HfN [P63/mmc] by vdW-DF-C09 (remark: doubtful) → average Fermi velocity 5.091 10⁵ m/s
TiNbN2 [P4/mmm], on the lattice of ZrNbN2 by LAK (remark: doubtful) → average Fermi velocity 6.885 10⁵ m/s
PbAgCoFe [F-43m] by DFT-PBEsol → average Fermi velocity 2.945 10⁵ m/s, largest single-site spin moment (m_max) 2.877 μB
AlNbN2 [P-3m1] by DFT-PBE (remark: doubtful) → average Fermi velocity 4.395 10⁵ m/s
ordered Hf0.5Ti0.5C [P4/mmm] by DFT-PBEsol → average Fermi velocity 5.329 10⁵ m/s
TiN [P6_3/mmc] by DFT-PBEsol (remark: doubtful) → average Fermi velocity 3.731 10⁵ m/s
Hg [P6/mmm], +1.6% uniaxial strain parallel to [0001] by DFT (LDA) → average Fermi velocity 9.686 10⁵ m/s
simple cubic Sn by PBEsol+D3(BJ) → average Fermi velocity 13.55 10⁵ m/s, Voigt–Reuss–Hill shear modulus 17.26 GPa, isotropic Young's modulus in the Voigt–Reuss–Hill (VRH) scheme 47.33 GPa, stiffness matrix element C11 157.8 GPa, stiffness matrix element C12 13.09 GPa, stiffness matrix element C44 2.50 GPa [experiment: Sn (I41/amd): shear modulus 18 GPa (cast), Young's modulus 45 GPa (293 K)]
L10 NiCu [P4/mmm] by DFT-PBEsol → average Fermi velocity 2.847 10⁵ m/s
TaScLi2 [Pmm2], [100] axis strained by +1.5%, remaining dimensions unchanged by DFT (r2SCAN) → average Fermi velocity 3.506 10⁵ m/s
B2 HfCo [Pm-3m] by DFT-PBE → average Fermi velocity 3.884 10⁵ m/s, largest single-site spin moment (m_max) 0.986 μB
ordered ZrSi0.5Ge0.5 [Pmmm] by DFT-PBE (remark: doubtful) → average Fermi velocity 3.851 10⁵ m/s
MoHfP2 [Imm2], -2.4% uniaxial strain parallel to [001] by LDA (VWN) → average Fermi velocity 3.050 10⁵ m/s
AuAg3 [Pm-3m], on the lattice of AuZn3 by DFT-PBEsol (remark: doubtful) → average Fermi velocity 11.16 10⁵ m/s
ordered Hf0.5Zr0.5N [P-6m2], +3% equibiaxial strain in (11-20) by DFT-PBE (remark: doubtful) → average Fermi velocity 4.542 10⁵ m/s, strain energy per atom 34.02 meV atom⁻¹
ordered Ta0.5Nb0.5P [P3m1] by DFT-PBE → average Fermi velocity 2.227 10⁵ m/s